Calculated properties

| crystal | symmetry | system | method | remark | result | expt. |
|---|---|---|---|---|---|---|
| vacancy-ordered double perovskite Rb2HfCl6 | Fm-3m | - | PBEsol | - | VRH shear modulus G 8.19 GPa; E_VRH 20.76 GPa; stiffness matrix element C11 23.41 GPa; stiffness matrix element C12 10.65 GPa; stiffness matrix element C44 9.67 GPa | - |
| zinc-blende CdTe | F-43m | - | LDA | - | calculated band gap 0.40 eV | band gap 1.43 eV (zincblende, 298 K) |
| δ-TiCu | P4/mmm | +3.6% [100] uniaxial strain, lateral dimensions fixed | PBEsol | without LO-TO splitting | top zone-centre optical mode 226 cm⁻¹ | - |
| orthorhombic SiTiN2F2 | Cmmm | lattice parameters set to SiGeN2F2 values | PBE+D3(BJ) | doubtful | net magnetization 0.06 μ_B/atom | - |
| monoclinic hafnium titanium nickel silicide (HfTi2NiSi4) | Pm | +1.5% (100) biaxial strain, out-of-plane dimension fixed | LDA | - | electronic DOS in a window of about ±0.2 eV centered on the Fermi energy 0.599 states/eV per atom | - |
| tetragonal scandium indium aluminum nitride (Sc3InAl2N6) | P4mm | (001) in-plane biaxial strain of -0.8% | PET-MAD-S 1.6 (machine-learned potential) | - | lowest Γ-point phonon frequency excluding acoustic modes (imaginary reported as negative) -39.68 cm⁻¹ | - |
| Sn4C3Ge | P3m1 | - | LDA | - | electronic DOS in a window of about ±0.2 eV centered on the Fermi energy 0.168 states/eV per atom | - |
| tetragonal tantalum aluminum nitride (TaAlN) | P4/nmm | - | PET-MAD-S 1.6 (machine-learned potential) | - | lowest Γ-point phonon frequency excluding acoustic modes (imaginary reported as negative) 81.21 cm⁻¹ | - |
| rhombohedral ordered W0.5Mo0.5Zn6 | R-3m | (0001) in-plane biaxial strain of -3% | PBEsol | doubtful | electronic DOS in a window of about ±0.4 eV centered on the Fermi energy 0.367 states/eV per atom | - |
| β-Si3N4 | P63/m | under uniaxial strain of +1% in the [0001] direction | non-SCC DFTB (tight binding) | - | strain energy 1.692 meV atom⁻¹; uniaxial stress (tension positive) 5.172 GPa | - |
| cubic cobalt phosphide (Co2P) | Fm-3m | (001) in-plane biaxial strain of +2.25% | PBE | - | electronic DOS in a window of about ±0.2 eV centered on the Fermi energy 0.547 states/eV per atom; Fermi-surface average of v_F 4.692 10⁵ m/s | - |
| rutile SnO2 | - | - | PET-OMat-S (machine-learned potential) | without LO-TO splitting | top zone-centre optical mode 705 cm⁻¹ | highest zone-centre phonon 782 cm⁻¹ (rutile, single crystal, B2g, Raman active) |